Relaxed structures from a DFT study of the aqueous equilibrium [Fe(C2H7NO)(H2O)4]²⁺ + C2H7NO ⇌ [Fe(C2H7NO)2(H2O)2]²⁺ + 2 H2O; ligand, in any protonation state: ethanolamine

They can include metastable forms and fragments. Learned potentials proposed many of the starting structures.

A dissolved species (4 C, 1 Fe, 20 H, 2 N and 5 O atoms, charge +2, quintet), relaxed in B3LYP-D4 in a continuum of water:
32
pbc="F F F"
Fe -0.291 -0.094 0.378
N -0.761 1.096 -1.394
C 0.274 1.535 -2.359
C 1.185 2.625 -1.828
O 2.031 2.137 -0.768
H -1.449 0.533 -1.903
H -1.288 1.916 -1.076
H 0.868 0.659 -2.658
H -0.201 1.94 -3.269
H 1.815 2.983 -2.656
H 0.587 3.475 -1.454
N -1.028 -2.018 -0.298
C -1.235 -2.895 0.876
C -0.061 -2.774 1.827
O 0.063 -1.385 2.186
H -1.899 -1.936 -0.827
H -0.35 -2.443 -0.938
H -2.156 -2.571 1.383
H -1.359 -3.95 0.586
H -0.235 -3.382 2.729
H 0.87 -3.112 1.343
O 1.745 -0.573 -0.311
O -2.241 0.424 1.225
O 0.629 1.53 1.458
H 2.793 2.728 -0.668
H 0.903 -1.236 2.646
H 2.187 0.277 -0.52
H 2.315 -1.029 0.328
H -2.463 0.005 2.072
H -2.473 1.36 1.329
H 0.025 2.215 1.786
H 1.2 1.961 0.775

A dissolved species (4 C, 1 Fe, 22 H, 2 N and 6 O atoms, charge +2, quintet), relaxed in B3LYP-D4 in a continuum of water:
35
pbc="F F F"
Fe 0.351 0.42 0.46
N -0.544 -1.378 1.405
C -1.871 -1.919 1.031
C -3.03 -1.123 1.597
O -3.081 0.2 1.031
H 0.153 -2.106 1.225
H -0.515 -1.244 2.42
H -1.938 -1.958 -0.066
H -1.988 -2.95 1.406
H -2.94 -1.044 2.695
H -3.965 -1.654 1.364
N 1.777 -0.696 -0.752
C 1.662 -0.864 -2.22
C 1.488 0.451 -2.957
O 2.513 1.371 -2.546
H 1.852 -1.628 -0.334
H 2.678 -0.255 -0.546
H 0.785 -1.493 -2.433
H 2.554 -1.388 -2.604
H 1.559 0.262 -4.039
H 0.499 0.89 -2.748
O -1.282 0.6 -0.984
O -0.904 1.694 1.721
O 1.249 2.301 -0.299
O 1.847 0.485 2.083
H -3.961 0.581 1.175
H 2.58 2.082 -3.202
H -2.125 0.51 -0.485
H -1.328 1.459 -1.433
H -1.804 1.293 1.668
H -0.659 1.687 2.659
H 1.817 2.121 -1.088
H 1.821 2.756 0.338
H 2.033 -0.324 2.587
H 2.716 0.861 1.871

A dissolved species (4 C, 1 Fe, 18 H, 2 N and 4 O atoms, charge +2, quintet), relaxed in B3LYP-D4 in a continuum of water:
29
pbc="F F F"
Fe 0.348 0.134 0.459
N -0.396 -1.647 1.465
C -0.019 -2.826 0.654
C -0.283 -2.55 -0.813
O 0.434 -1.347 -1.161
H -1.414 -1.601 1.565
H -0.028 -1.741 2.415
H -0.569 -3.732 0.955
H 1.054 -3.014 0.808
H -1.359 -2.396 -0.996
H 0.069 -3.389 -1.432
N -1.557 0.903 -0.232
C -1.367 2.27 -0.766
C -0.137 2.308 -1.65
O 0.975 1.845 -0.86
H -2.248 0.914 0.523
H -1.943 0.291 -0.957
H -1.233 2.952 0.087
H -2.241 2.613 -1.342
H 0.051 3.334 -2.002
H -0.265 1.648 -2.524
O 0.381 1.478 2.159
O 2.426 -0.27 0.83
H 0.199 -1.063 -2.058
H 1.734 1.666 -1.435
H 0.651 1.133 3.024
H 0.84 2.327 2.058
H 2.91 -0.713 0.114
H 2.986 0.472 1.11

A dissolved species (4 C, 1 Fe, 20 H, 2 N and 5 O atoms, charge +2, quintet), relaxed in B3LYP-D4 in a continuum of water:
32
pbc="F F F"
Fe 0.152 0.609 0.095
N -0.607 -1.305 -2.936
C 0.338 -2.364 -2.488
C 0.379 -2.506 -0.977
O 0.987 -1.386 -0.322
H -0.597 -1.221 -3.958
H -0.374 -0.32 -2.513
H 0.024 -3.319 -2.932
H 1.333 -2.109 -2.88
H 0.938 -3.421 -0.728
H -0.635 -2.597 -0.563
N -0.51 2.411 1.181
C -0.881 2.045 2.563
C 0.148 1.089 3.133
O 0.24 -0.025 2.223
H 0.237 3.11 1.194
H -1.303 2.855 0.713
H -1.864 1.553 2.533
H -0.962 2.925 3.223
H -0.159 0.736 4.129
H 1.134 1.576 3.213
O 2.275 1.229 0.352
O -0.033 1.009 -1.829
O -1.954 -0.251 0.253
H -1.571 -1.537 -2.667
H 1.935 -1.365 -0.526
H 0.994 -0.589 2.456
H 2.443 2.183 0.283
H 2.92 0.816 -0.244
H -0.687 1.686 -2.055
H -1.976 -1.119 0.687
H -2.365 -0.4 -0.613

A dissolved species with 12 outer waters (4 C, 1 Fe, 42 H, 2 N and 16 O atoms, charge +2, quintet), relaxed in B3LYP-D4 in a continuum of water:
65
pbc="F F F"
Fe -0.847 -0.811 0.612
N -1.691 -2.164 2.122
C -1.567 -3.548 1.621
C -1.957 -3.601 0.155
O -1.17 -2.631 -0.545
H -2.675 -1.934 2.283
H -1.23 -2.072 3.029
H -2.188 -4.257 2.191
H -0.516 -3.853 1.731
H -3.03 -3.367 0.032
H -1.771 -4.608 -0.25
N -2.739 0.073 -0.009
C -2.465 1.26 -0.843
C -1.45 0.895 -1.911
O -0.294 0.303 -1.296
H -3.28 0.347 0.816
H -3.31 -0.599 -0.528
H -2.055 2.046 -0.192
H -3.378 1.653 -1.32
H -1.154 1.782 -2.489
H -1.874 0.151 -2.604
O -0.612 0.782 2.084
O 1.212 -1.261 0.837
H -1.354 -2.661 -1.519
H 0.48 0.932 -1.329
H -0.293 0.436 2.96
H -0.066 1.585 1.893
H 1.598 -1.866 0.14
H 1.802 -0.463 0.878
O 1.631 6.486 -1.161
H 1.528 6.83 -2.062
H 2.59 6.481 -1.012
O 2.733 0.98 0.873
H 2.213 1.722 1.271
H 3.601 0.99 1.301
O 0.159 -0.293 4.44
H 0.773 0.24 4.967
H 0.685 -1.077 4.14
O 2.698 0.536 -3.981
H 2.485 1.027 -4.79
H 3.633 0.292 -4.077
O 2.157 -2.872 -1.071
H 1.794 -2.399 -1.864
H 3.121 -2.834 -1.168
O -3.221 1.537 2.718
H -2.282 1.299 2.542
H -3.451 1.046 3.52
O 0.439 4 -0.774
H 0.972 3.321 -1.243
H 0.888 4.859 -0.945
O -1.497 -2.672 -3.223
H -0.605 -2.295 -3.405
H -1.476 -3.569 -3.587
O 1.53 -2.388 3.342
H 1.045 -3.226 3.376
H 1.423 -2.069 2.414
O 1.875 1.791 -1.616
H 2.41 1.484 -0.852
H 2.261 1.393 -2.428
O 0.935 -1.427 -3.025
H 0.481 -0.825 -2.386
H 1.553 -0.836 -3.507
O 0.978 2.92 1.617
H 0.761 3.422 0.782
H 1.059 3.576 2.325

A dissolved species with 12 outer waters (4 C, 1 Fe, 44 H, 2 N and 17 O atoms, charge +2, quintet), relaxed in B3LYP-D4 in a continuum of water:
68
pbc="F F F"
Fe -1.319 -0.455 -0.836
N -1.719 0.959 -2.467
C -0.694 1.432 -3.426
C 0.369 2.32 -2.803
O 1.189 1.581 -1.89
H -2.468 0.51 -3
H -2.168 1.768 -2.023
H -0.217 0.554 -3.888
H -1.165 2.015 -4.234
H 0.995 2.73 -3.611
H -0.104 3.167 -2.273
N -2.188 -2.314 -1.497
C -2.41 -3.188 -0.324
C -1.153 -3.248 0.523
O -0.786 -1.909 0.896
H -3.072 -2.159 -1.988
H -1.568 -2.778 -2.167
H -3.236 -2.763 0.265
H -2.695 -4.21 -0.621
H -1.333 -3.855 1.424
H -0.326 -3.701 -0.045
O 0.676 -1.057 -1.632
O -3.159 0.162 0.128
O -0.217 0.989 0.297
H 2.037 2.044 -1.692
H 0.192 -1.863 0.984
H 1.082 -0.208 -1.918
H 1.198 -1.336 -0.841
H -3.082 -0.023 1.097
H -3.298 1.134 0.026
H -0.704 1.772 0.657
H 0.411 1.348 -0.383
O 2.774 -4.092 -0.663
H 3.674 -4.131 -1.019
H 2.188 -3.975 -1.451
O 3.577 2.486 -1.007
H 4.336 2.447 -1.612
H 3.626 3.366 -0.599
O 3.48 0.419 0.973
H 2.827 0.757 1.618
H 3.52 1.104 0.272
O -3.206 2.852 -0.362
H -3.989 3.389 -0.17
H -2.529 3.126 0.299
O -1.252 1.579 3.764
H -0.311 1.351 3.559
H -1.275 1.823 4.701
O -1.247 3.215 1.528
H -0.322 3.546 1.605
H -1.406 2.756 2.385
O 1.731 -1.719 3.448
H 0.947 -2.202 3.749
H 1.836 -1.969 2.502
O 0.96 -3.587 -2.7
H 0.83 -2.634 -2.489
H 1.324 -3.602 -3.598
O 1.177 0.868 2.689
H 1.356 -0.036 3.048
H 0.696 0.725 1.841
O -2.546 -0.637 2.661
H -1.825 -1.121 2.204
H -2.107 0.116 3.117
O 1.49 3.626 1.951
H 1.578 2.712 2.287
H 2.007 3.635 1.13
O 1.977 -1.859 0.666
H 2.412 -2.646 0.25
H 2.621 -1.109 0.683
